Computed values

r2SCAN+rVV10 predicts that Ba2CeThAs4 (space group Imma) has an E_f of -1.53 eV/atom.
hybrid DFT (HSE06) gives ZnThN2 (space group Cm) an average volume per atom of 15.9 Å3/atom.
r2SCAN with the coupling to phonons predicts that Sr2Pd (space group Pnma) has a Sommerfeld constant from r2SCAN with any spin-orbit coupling correction included of 3.29 mJ/(mol K²).
DFT (r2SCAN) predicts that HfTa2Nb5 (space group P4/mmm) (non-spin-polarized) has an average volume per atom of 18.5 Å3/atom.
DFT (r2SCAN) predicts that a (0001)-oriented Na3Li(CN2)2 surface (space group R-3) has an IP of 3.99 eV.
DFT (r2SCAN) gives Be2NiO3 (space group P-4m2) a largest principal value of the r2SCAN BTE lattice thermal conductivity tensor at 300 K of 136.79 W m-1 K-1.
DFT (r2SCAN) predicts that Sc4Zr3NbN8 (space group I4/mmm) has an ω_log (r2SCAN) of 35.5 meV, a defect-free London length λL with the r2SCAN functional of 44 nm, a r2SCAN superconducting coherence length in the clean limit of 211 nm, a relative width of the superconducting gap distribution on the Fermi surface (r2SCAN functional) of 64 % and a r2SCAN-calculated λ × mean-squared phonon energy of 1016 meV².
DFT (r2SCAN) predicts that nickel dioxide (space group C2/m) has a calculated energy gap of 0.15 eV.
vdW-DF3-opt2 predicts that GeSb3Se6 (space group R3) has an average volume per atom of 27.9 Å3/atom.
DFT (r2SCAN) gives CaY6O6N2 (space group Fm-3m) a net magnetization of 0.00 Bohr magnetons per atom.
DFT (r2SCAN) predicts that Sc4TiN4 (space group I4/m) has a 300 K resistivity of 8-nm-wide square nanowires from r2SCAN, corrected for spin-orbit interaction where applicable of 50.3 μΩ-cm, a Drude relaxation time at 300 K (r2SCAN, with any spin-orbit correction) of 16.4 fs, a ρph(77 K) from Ziman's formula (r2SCAN, with any SOC correction) of 1.21 μΩ-cm, a ħω_p (r2SCAN, incl. any SOC correction) of 3.12 eV, a relative temperature coefficient of the electron-phonon resistivity, d(ln ρ)/dT, at 300 K of 0.494 % per K and a resistivity anisotropy ρ_max/ρ_min (r2SCAN, with any spin-orbit correction) of 1.76.
hybrid DFT (HSE06) predicts that copper(III) oxide (space group I-4m2) has a calculated minimum vertical gap between the valence and conduction bands of 1.29 eV.